First-principles data

MgZnBe6O8 (I-4m2) by r2SCAN meta-GGA -> strain at the best match to Ge(001) that keeps its symmetry 0.4 %, smallest cell that fits Ge(001) within 2% 32 Å², strain at the best simple match to Ge(001) that keeps its symmetry 0.4 %, strain at the best simple match to Ge(001) 0.4 %
Hf7ZrO16 (I-4m2) by r2SCAN meta-GGA -> strain at the best match to Ge(001) that keeps its symmetry 12.1 %, smallest cell that fits Ge(001) within 2% 177 Å², strain at the best simple match to Ge(001) that keeps its symmetry 12.1 %, strain at the best simple match to Ge(001) 12.1 %
beryllium hafnium fluoride Be2HfF8 (P4/nnc) by r2SCAN meta-GGA -> strain at the best match to Ge(001) that keeps its symmetry 0.8 %, smallest cell that fits Ge(001) within 2% 32 Å², strain at the best simple match to Ge(001) that keeps its symmetry 0.8 %, strain at the best simple match to Ge(001) 0.8 %
B2CaF8 (I4_1/acd) by r2SCAN meta-GGA -> strain at the best match to Ge(001) that keeps its symmetry 5.2 %, smallest cell that fits Ge(001) within 2% 145 Å², strain at the best simple match to Ge(001) that keeps its symmetry 5.2 %, strain at the best simple match to Ge(001) 5.2 %